Computed values

HSE06 predicts that a regular Si atom (as a self-trapping site) near the interface of SiO2 on Si(001) (model 3) (3.4 Å deep in the a-SiO2 layer measured from interface 2, bonded to 4 O) (remark: one site in one model; shallow levels aren't counted) has a Fermi-level-independent charge state within the band gap of Si of 0.00 e.
TASK predicts that interstitial Si near the interface of HfO2/SiO2 on Si(001) (0.4 Å into the amorphous SiO2 from interface 2, the first interface of SiO2 with HfO2, bonded to 3 O + 1 Si at charge +2, bonded to 3 O + 1 Si at charge 0) (remark: one site in one model; shallow levels aren't counted; includes a wider rearrangement of the stack) has a Fermi-level-independent charge state within the band gap of Si of 2 e.